First-principles data

DD-PBE0 on HSE06 geometries gives vanadium at the Zn position in wurtzite ZnO [P63mc] (charge +2, spin 1/2, about Cs symmetry, nucleus: Zn with 4 O at 1.93 to 2.09 Å, 3.31 Å from the atom with the most spin, mean of 2 alike) (remark: the isotropic part lacks core polarization) a ⁶⁷Zn Fermi contact parameter a of 4.75 MHz and an axial component (A∥ − A_iso)/2 of the ⁶⁷Zn hyperfine tensor of 0.36 MHz.
DD-PBE0 on HSE06 geometries gives a complex of a Zn-on-Ga antisite and N at the O position in InGaZnO4 [P2/m] (Ga and Zn ordered in rows, charge +3, spin 1/2, on the O site with 1 Ga and 3 In at a mean 2.15 Å, about C1 symmetry, nucleus: Zn with 4 O at 1.88 to 2.07 Å, part of the defect, 2.74 Å from the atom with the most spin) (remark: the isotropic part lacks core polarization) a ⁶⁷Zn Fermi contact parameter a of 2.84 MHz and an axial component (A∥ − A_iso)/2 of the ⁶⁷Zn hyperfine tensor of 0.54 MHz.